When KPbSb in P4/nmm, No. 129 is calculated with LDA, the formation energy from the elements is -0.26 eV atom⁻¹. When alpha-W2C in P-3m1 is calculated with LDA (remark: doubtful: it includes the strain energy of another functional's geometry), the formation energy from the elements is -0.01 eV atom⁻¹. Experimentally, it has a formation enthalpy of -26.4 kJ/mol, or -0.0912 eV/atom (298 K). When Hf3Si in Pm-3m is calculated with HSE06 (remark: doubtful: it includes the strain energy of another functional's geometry), the formation energy from the elements is -0.24 eV atom⁻¹. We ran MS-B86bl on Cu2HfSTe2 in C2/m, No. 12 (remark: doubtful: it includes the strain energy of another functional's geometry) and found that its formation energy from the elements is -0.61 eV atom⁻¹.